CsKNa2Te2 (P-3m1), (10-10) surface, 18.5 Å film; SCAN; ionization potential (IP): 4.17 eV